formula, space group, theory, C_abs/V of a small sphere in water (400–700 nm) [μm²/μm³], C_abs/V of a small sphere in water (700–1350 nm) [μm²/μm³]
La3Cu2Au3, "Cmcm, no. 63", r²SCAN, 26, 4.8
ReCl6, R-3, r2SCAN+rVV10, 29, 3.5
Sr2GaSn6, "Amm2, no. 38", r²SCAN, 18, 3.8
Nb2Pd4Pt, C2/m, r²SCAN, 7.4, 3.6
terbium diantimonide, "Cmce, no. 64", r2SCAN+rVV10, 16, 5.7
Ho2AlSi2, "Immm, no. 71", r²SCAN, 12, 4.7
SnAs3, "Pmm2, no. 25", r²SCAN, 9.5, 2.4
LaPdSb, "P6_3/mmc, no. 194", r2SCAN+rVV10, 14, 2.6
LaAl4, I4/mmm, r²SCAN, 11, 4.3
Mg2Pt3Ge, P63/mmc, r²SCAN, 19, 4.5
Pd8Ga2S, "C2/m, no. 12", r²SCAN, 16, 5.8
RhPt5Sn2, "Pbam, no. 55", r²SCAN, 9.7, 2.0
Th3HgC, Pm-3m, r²SCAN, 18, 4.6
Ca2Ni4AlSi3, "P-4m2, no. 115", r²SCAN, 27, 5.7
Ni2PtSe6, "C2/m, no. 12", r2SCAN+rVV10, 16, 5.0
MgCo3B2, "P6/mmm, no. 191", r²SCAN, 20, 6.0
V5Cr4Au, "P4/mmm, no. 123", r²SCAN, 7.8, 5.1
Ni2Rh4GaAl, P4/mmm, r²SCAN, 13, 3.1
NbW3, "P4/mmm, no. 123", r²SCAN, 12, 4.2
Ba3Pd4Ge2, "C2/m, no. 12", r²SCAN, 24, 6.2
Y4RuAu3, P4/mmm, r²SCAN, 26, 7.6
Dy2AuAl6Si4, "R-3m, no. 166", r²SCAN, 12, 6.2
CaNi9Si3, "C2/m, no. 12", r²SCAN, 20, 4.4
Sc3NbCo4, I4/mmm, r²SCAN, 10, 5.8
Sc2Rh2GaAl3, "Cm, no. 8", r²SCAN, 19, 5.7
MgPtCuZn, "F-43m, no. 216", r²SCAN, 30, 1.2
La2NiPt3Sn4, "P-4m2, no. 115", r²SCAN, 20, 7.4
La3Mg7Ge4, C2/m, r²SCAN, 13, 4.6
Y4SiSbSe2, "P2/m, no. 10", r2SCAN+rVV10, 15, 7.7
LiPd3Ga, Cmcm, r²SCAN, 22, 4.7
KAu, Pm-3m, r²SCAN, 5.9, 0.02
La6Ir2PtAu3, C2/m, r²SCAN, 21, 4.5